Calculated properties

According to ωB97X-D3(BJ), the gas-phase silyl-transfer TS leading from the reactants MoCl₅ and SiHCl₃ to the products Mo(SiCl₃)Cl₄ and HCl (doublet PES) has a bond-forming H···Cl distance of 1.58 Å and a MBO(H···Cl) for the bond being formed of 0.36. According to r2SCAN+rVV10//rev-vdW-DF2, the surface step Al(C₂H₅)₂* + NiCl₂* → Al(C₂H₅)₂Cl* + NiCl* on the Al/Ni-terminated (110) face of NiAl (remark: this method puts whole depositions too far uphill) has a reaction energy with each species adsorbed separately of 0.06 eV. At the r²SCAN level, a Ga atom (with a share of the trapped electrons; neighbours O at 1.84, 1.88 and 1.96 Å; nearest metal Zn at 2.66 Å; 1.52 Å from the defect) at an O vacancy (charge 0; the missing O was bonded to 1 In, 1 Ga and 2 Zn; nearest metals Ga at 1.5 Å, Zn at 1.7 Å, In at 2.3 Å, Zn at 2.6 Å and Zn at 3.3 Å) in amorphous InGaZnO4 (remark: such values missed their lab check; a learned potential made the glass) shows a ⁷¹Ga quadrupole coupling constant (C_Q) of 16.2 MHz and a quadrupolar asymmetry of 0.21. At the transition-state theory on r2SCAN+rVV10 level, the reaction B-O + HF → B-F + H-O of one molecule with one B-O bond in BPSG dielectric containing three boron and two phosphorus atoms per 14 silicon atoms (represented by Si₂₈B₆P₄O₇₅) (one site selected for a low-lying product, d(B–O) = 1.35 Å, ∠B–O–Si = 134°, attacked B with 3 O neighbors, leaving O with 1 B and 1 Si) (remark: not checked against measurements; the glass is a bond-switching model; the attacked bond doesn't fully break; no tunnelling or back reaction) shows a common logarithm of the preexponential factor A in s⁻¹ (T = 25 °C, zero-point contribution included) of 13.6, an intrinsic rate constant at 400 °C with the molecule in place at the bond (log10 of the value in s⁻¹) of 4.2, a log10 per-bond rate (s⁻¹, equilibrated with 1 bar of gas, 400 °C) of 0.8, a common logarithm of the preexponential factor A in s⁻¹ (T = 400 °C, zero-point contribution included) of 12.7, an intrinsic rate constant at 900 °C with the molecule in place at the bond (log10 of the value in s⁻¹) of 7.5 and a log10 per-bond rate (s⁻¹, equilibrated with 1 bar of gas, 900 °C) of 2.9. According to ωB97M-V//ωB97X-D3(BJ), the gas-phase dissociation C4F10⁻ (much stretched) → n-C4F9⁻ + F (parent molecule: decafluorobutane) (remark: not checked against measurements) has a D(0 K) of 3.19 eV. At the PBEsol ΔSCF on r2SCAN+rVV10 geometries level, a Hf atom (in C8H20HfO4; bonded to 4 O, and to O of the surface) of reacted Hf(OEt)4 (split into C6H15HfO3 (on O) and C2H5O (on Si)) on SiO₂ (amorphous, 4.1 surface OH per nm²) (surface coverage 0.34 nm⁻²) (remark: not checked against measurements; one small patch, and a learned potential made the glass; the surface is metastable, as it has a lower form; other products may be lower; less sure for a transition metal in a compound) shows a core-level Hf 4f7/2 binding-energy shift (relative to Hf bonded to 4 O in gaseous Hf(OEt)4) of -0.13 eV. At the r²SCAN level, an O atom (bonded to 1 In, 2 Ga and 1 Zn; 3.42 Å from the defect) at an O vacancy (charge 0; the missing O was bonded to 2 In and 1 Ga; nearest metals Ga at 1.6 Å, In at 1.8 Å, In at 1.9 Å, In at 3.1 Å and Ga at 3.3 Å) in amorphous In-Ga-Zn-O (In:Ga:Zn = 4:2:3) (remark: such values missed their lab check; a learned potential made the glass) shows a ¹⁷O QCC (C_Q) of 2.12 MHz and a quadrupolar asymmetry of 0.75. According to ωB97X-D3(BJ), gaseous TaOF⁺ (doublet, cation of: fluorooxotantalum) has a harmonic normal-mode frequency no. 1 of 3 counted from the lowest of 275 cm-1, a harmonic normal-mode frequency no. 2 of 3 counted from the lowest of 766 cm-1 and a harmonic normal-mode frequency no. 3 of 3 counted from the lowest of 1119 cm-1. At the transition-state theory on PBEsol level, a single Ru adatom at an Co-decorated B step of Ru(0001) (triangular microfacet, Co in every third edge site) (remark: the same calculation in r2SCAN+rVV10 missed its lab check on barriers; functionals disagree on its spin; the added element's arrangement is assumed) shows a rate constant k(25 °C) per path for hops along the step's lower edge of 12 s⁻¹, a rate constant k(100 °C) per path for hops along the step's lower edge of 2000 s⁻¹, a rate constant k(250 °C) per path for hops along the step's lower edge of 670000 s⁻¹ and a rate constant k(400 °C) per path for hops along the step's lower edge of 1.7e+07 s⁻¹. According to LAK on r2SCAN geometries, an O atom (bonded to 2 Ga and 2 Zn; 3.13 Å from the defect) at an O vacancy (charge 0; the missing O was bonded to 1 Ga and 3 Zn; nearest metals Zn at 2.1 Å, Zn at 2.1 Å, Zn at 2.5 Å, Ga at 2.6 Å and Ga at 3.1 Å) in amorphous In-Ga-Zn-O (In:Ga:Zn = 1:3:6) (remark: such values missed their lab check; a learned potential made the glass) has a ¹⁷O QCC (C_Q) of 1.93 MHz. At the HSE06//r2SCAN+rVV10 level, the reaction HBr(g) → HBr(surface, split or whole) on initially bare MgO(100), after adsorbing 11.4 HBr per nm² (1.41 nm² cell) (remark: not checked against measurements; a rebuilt layer, which a real surface needn't reach) shows a cumulative average reaction energy up to this coverage, starting from zero of -0.91 eV and a ΔEr averaged over the coverage interval starting at 8.5 nm⁻² and ending at this coverage of -0.22 eV. According to HSE06 on r2SCAN geometries, a Ga atom (with a share of the trapped electrons; neighbours O at 1.90, 1.98, 2.03 and 2.18 Å; nearest metal Ga at 2.53 Å; 1.55 Å from the defect) at an O vacancy holding one H (charge -1; as H on metal; the missing O was bonded to 3 Ga; nearest metals Ga at 1.4 Å, Ga at 1.6 Å, Ga at 2.2 Å, Ga at 3.4 Å and Zn at 3.4 Å) in amorphous gallium zinc oxide with an atomic Ga:Zn ratio of 2:1 (remark: such values missed their lab check; a learned potential made the glass; metals trap two of the electrons, and in HSE06 such forms are almost never as stable as charge +1) has a ⁷¹Ga quadrupole coupling constant (C_Q) of -18.6 MHz and a quadrupolar asymmetry of 0.49. According to ωB97M-V/SMD//B3LYP-D4, SiH₂(OH)-PH₂(aq) (reactant, before attack at the bond written as a dash) has a Wiberg bond order between the central Si and the leaving P of 0.98, a charge of the central Si in Knizia's intrinsic atomic orbital scheme of 1.01 e, an IAO partial charge of the leaving phosphorus atom of -0.17 e, a highest occupied orbital eigenvalue εH of -9.436 eV and a LUMO level (possibly a diffuse orbital) of 1.012 eV. According to ωB97M-V//ωB97X-D3(BJ), N₂ elimination from gaseous Ru(CO)₂(N₂)⁺ yielding Ru(CO)₂⁺ (remark: not checked against measurements; unsure, as CCSD(T) disagrees) has a D(0 K) of 0.97 eV. According to RPBE on r2SCAN+rVV10 geometries, one Zr atom on an unsupported 1H-MoS₂ monolayer in which a single Mo is replaced with Nb (remark: the same calculation in r2SCAN+rVV10 missed its lab check; a lower state that displaces an atom of the sheet isn't counted) has a maximum binding energy over all sites, relative to the free atom (positive = bound) of 3.90 eV and an energy relative to an adatom on the pristine sheet at its deepest site of -1.38 eV. At the r2SCAN+rVV10//rev-vdW-DF2 level, the surface reaction cyclo[CCHCHCHCHCH](ads) → cyclo[CCCHCHCHCH](ads) + H(ads) on Mo(110) (remark: the same calculation in rev-vdW-DF2 missed its lab check) shows an intrinsic activation energy of the surface step, from the adsorbed reactant of 0.88 eV.